First-principles data

tetragonal BaSr2SiO5 (space group I4/mcm, tetragonal); r²SCAN; EST(h⁺) 0.51 eV; hole polaron level above the VBM 1.59 eV
low-temperature monoclinic BiPO4; r²SCAN; EST(h⁺) 0.68 eV; hole polaron level above the VBM 2.01 eV
low quartz (SiO2); r²SCAN; EST(h⁺) 0.69 eV; hole polaron level above the VBM 2.04 eV
Ac2O2(SO4) (space group C2/c); r²SCAN; EST(h⁺) 0.73 eV; hole polaron level above the VBM 2.12 eV
monoclinic Na2CeO3 (space group C2/m, monoclinic); r2SCAN+rVV10; EST(h⁺) 0.45 eV; hole polaron level above the VBM 1.20 eV
trigonal RbSc(HPO3)2 (space group P-3m1, trigonal); r²SCAN; EST(h⁺) 0.57 eV; hole polaron level above the VBM 1.65 eV
triclinic K5Na(IO3)6 (space group P1, triclinic); r²SCAN; EST(h⁺) 0.33 eV; hole polaron level above the VBM 1.12 eV
cubic perovskite CsMgF3; r²SCAN; EST(h⁺) 1.36 eV; hole polaron level above the VBM 4.12 eV